Calculated properties

Formula	System	Method	Remark	Result
MoO$_{2}$Cl$_{2}$ + H$_{2}$ → MoH(O)(OH)Cl$_{2}$ (addition, gas phase)	-	CCSD(T)//ωB97X-D3(BJ)	not checked against measurements; its basis overbinds saddles with such heavy atoms, so the barrier is probably too low	activation enthalpy at 298 K (from separated reactants, singlet path) 180.7 kJ/mol
gas-phase reaction CH3C(CH2)OH → CH3CCH + H2O	-	ωB97M-V//PBE0-D3(BJ)	this method missed its lab check on main-group barriers	activation enthalpy at 298 K (one step) 326.3 kJ/mol
ligand-exchange pathway from Pt(CH₃)₂(CO)₂ + AlCl₃ to Pt(CH₃)Cl(CO)₂ + Al(CH₃)Cl₂ in the gas phase	-	ωB97M-V//ωB97X-D3(BJ)	not checked against measurements; the saddle lies below the separated products	activation enthalpy at 298 K (from separated reactants, singlet path) 0.7 kJ/mol
gas-phase reaction SiMeCl3 + NH3 → SiCl3(NH2) + CH4	-	ωB97M(2)//PBE0-D3(BJ)	not checked against measurements; the barrier from the reactants' complex may be much higher	activation enthalpy at 298 K (one step, from separated reactants) 212.7 kJ/mol
gas-phase oxidative addition Ir(EtCp) + H2O → IrH(EtCp)(OH)	-	r2SCAN-D4//ωB97X-D3(BJ)	the same calculation in ωB97M-V missed its lab check on activation energies; strong spin-orbit coupling is left out	activation enthalpy at 298 K (from separated reactants, triplet path) -59.5 kJ/mol
gas-phase reaction MoF6 + cyclo[NHSiH2NHSiH2] → Mo(NHSiH2NHSiH2F)F5	second reactant: a molecular model of a silazane ring of two Si; surface modeled: silicon nitride	ωB97M-V//ωB97X-D3(BJ)	not checked against measurements; a structure keeps a stray imaginary mode	activation enthalpy at 298 K (from separated reactants, singlet path) -21.3 kJ/mol
gas-phase reaction Si(iBu)(NMe2)3 → SiH(NMe2)3 + Me2C=CH2	-	ωB97M(2)//PBE0-D3(BJ)	not checked against measurements	activation enthalpy at 298 K (one step) 314.3 kJ/mol
the gas-phase protolysis Ni(CH2CHCH2)Cp + CH3OH → Ni(CH3O)Cp + CH3CHCH2	-	PBE0-D3(BJ)//ωB97X-D3(BJ)	the same calculation in ωB97M-V missed its lab check on activation energies; spin-contaminated	activation enthalpy at 298 K (from separated reactants, singlet path) 56.5 kJ/mol
the gas-phase reaction SiH3(NiPr2) + HF → SiH3F + HNiPr2	-	ωB97M(2)//PBE0-D3(BJ)	not checked against measurements; the barrier from the reactants' complex may be much higher	activation enthalpy at 298 K (one step, from separated reactants) 8.4 kJ/mol
abstraction reaction SiF$_{4}$ + SiH$_{3}$ → SiF$_{3}$ + SiH$_{3}$F in the gas phase	-	CCSD(T)//ωB97X-D3(BJ)	the same calculation in ωB97M-V missed its lab check on activation energies	activation enthalpy at 298 K (from separated reactants, doublet path) 135.2 kJ/mol
gas-phase HCl activation by Ru(CH$_{2}$CHCHCH$_{2}$)(CO)$_{2}$ through oxidative addition to yield RuH(CH$_{2}$CHCHCH$_{2}$)Cl(CO)$_{2}$	-	CCSD(T)//ωB97X-D3(BJ)	the same calculation in ωB97M-V missed its lab check on activation energies; part of the path wasn't followed, so the barrier may be higher; its basis overbinds saddles with such heavy atoms, so the barrier is probably too low	activation enthalpy at 298 K (from separated reactants, singlet path) -25.8 kJ/mol
homogeneous gas reaction in which Si(OCH$_{3}$)$_{4}$ and SiH$_{2}$Cl$_{2}$ swap ligands to yield SiCl(OCH$_{3}$)$_{3}$ and SiH$_{2}$ClOCH$_{3}$	-	ωB97M-V//ωB97X-D3(BJ)	not checked against measurements; part of the path wasn't followed, so the barrier may be higher	activation enthalpy at 298 K (from separated reactants, singlet path) 79.3 kJ/mol